[HSE06] orthorhombic RbAuS [Cmcm, #63], lattice parameters set to KAuS values (remark: doubtful: it relaxed to a cell whose proportions differ from the given one's by over 8%): calculated band gap Eg = 3.1 eV
[MACE-MPA-0 (machine-learned potential)] tetragonal ZrCrN [P4/nmm, #129] (remark: without LO-TO splitting): ω_max(Γ) = 481 1/cm
[rVV10] CrAlS3 [Cmc21], on the lattice of CrAlSe3: highest spin magnetic moment among all atomic sites = 2.912 μB
[LDA] BiSbIn2O6 [Pmn21]: calculated band gap Eg = 1.9 eV
[PBEsol] rhombohedral thallium hexafluoroarsenate [R-3, #148], biaxially strained by +3% in the (11-20) plane: volume per atom = 16 Å³ per atom
[HSE06] LuAgZn2 [Fm-3m]: electronic density of states near the Fermi level (within about 0.2 eV) = 0.310 states/eV per atom, ⟨vF⟩ = 7.897 10⁵ m/s
[SG4] δ-Pd2Al3: lowest ω_opt(Γ) (< 0 if imaginary) = 150.0 1/cm
[OFR2] trigonal PtRh2 [P-3m1, #164], lattice parameters set to PtPd2 values: electronic density of states near the Fermi level (within about 0.2 eV) = 1.699 states/eV per atom, ⟨vF⟩ = 3.758 10⁵ m/s